Within HSE06+D3, MgTe (space group Cmcm) is found to have a magnetization M of 0.00 μ_B/atom.
The (0001) surface of Ge2TeSe (space group #160) was studied in r2SCAN meta-GGA, where its surface energy γ equals 0.05 J m-2.